compound & space group & case & method & remark & result \\
\hline
Cu at the Σ5 (310)[001] symmetric tilt grain boundary in bcc W & - & substituting for W, 3.15 solute atoms per nm² & r²SCAN + Landauer transport & this method missed its lab check on pure metals' clean boundaries; may not be converged & solute-induced increase in specific grain boundary resistance 0.31 fΩ m²; specific resistance 1.44 fΩ m²; mean electron reflection probability 55.7 %; Landauer conductance per unit cross-sectional area 0.3863 ×10¹⁵ S/m² \\
SrTiO3-based perovskite alloy with 2 Ba on the Sr sublattice and 2 Hf on the Ti sublattice per 8 formula units & - & single SQS, unstressed, space group Cc (No. 9), a ≤ b ≤ c (pseudocubic), single-domain, T = 0 K, strain held fixed & DFT-LDA & the same calculation in r2SCAN+rVV10 missed its lab check; the cell is polar, so this may be a frozen ferroelectric's response; omits the quantum motion that keeps real SrTiO3 non-polar & average static dielectric constant 90.8; static relative permittivity along the a axis 108; static κ along the b axis 108; static dielectric constant along c 56.1 \\
gas-phase dissociative ionization e⁻ + TiCpBr2 → TiCpBr⁺ + Br + 2 e⁻ & - & - & CCSD(T)//ωB97X-D3(BJ) & not checked against measurements; some of this molecule's thresholds have a large triples correction & thermochemical onset at 0 K 10.67 eV \\
ZnTe & F-43m & Pd on Zn's site, with the pure elements as reservoirs & r²SCAN+rVV10 with HSE06 band edges & not checked against measurements & energy of defect formation with the Fermi level at the gap centre 1.52 eV; favored charge state for the Fermi level at the gap center -1 e \\
Ir(111)/w-Al0.67Sc0.33N(0001)/Ir(111) capacitor in short circuit & - & 8 cation planes thick, ordered alloy with zigzag chains of the rarer cation, fcc Ir strained to fit the film, abrupt single-domain model, polarized from bottom to top, with one N vacancy in the outermost layer at the top interface, one per 55 Å², neutral cell, planes counted from the interface that the polarization points away from & r²SCAN+rVV10 & not checked against measurements & mean Bader charge per cation in cation plane 1 2.22 e; mean Bader charge per cation in cation plane 2 2.23 e; mean Bader charge per cation in cation plane 3 2.23 e; mean Bader charge per cation in cation plane 4 2.23 e; mean Bader charge per cation in cation plane 5 2.23 e; mean Bader charge per cation in cation plane 6 2.22 e \\
an O vacancy in amorphous Ga-Zn oxide (Ga:Zn = 5:1) & - & 174-atom sample no. 4 & hybrid DFT (HSE06) & a learned potential made the glass; not checked against measurements; the RPA puts such levels lower in energy & E_C − ε(+2/0) with each charge state at its lowest-energy site 0.58 eV \\
gas-phase formation of WH3(CH3)3 and CH4 from WH2(CH3)4 and H2 by protonolysis & - & - & r²SCAN-D4//ωB97X-D3(BJ) & the same calculation in ωB97M-V missed its lab check on transition metals' reaction enthalpies & Δ_rH(298 K) -70.5 kJ mol⁻¹ \\
elementary step MoO2F2* → MoOF2* + O* on NH-covered Mo(110) with 10.7 preadsorbed NH per nm² & - & lateral cell area: 1.12 nm² & rev-vdW-DF2 & this method missed its lab check on clean surfaces' barriers; the barrier may be too high, as the path starts above the reactants' lowest state; the saddle has no imaginary mode on a rigid slab; the layer rearranges into a higher form than its reference, and a lower one may exist; the clean surface was searched harder than the layer; the saddle is mainly another motion than the bond's breaking & ΔΔE_TS (covered − clean, each vs. gas phase) 1.85 eV \\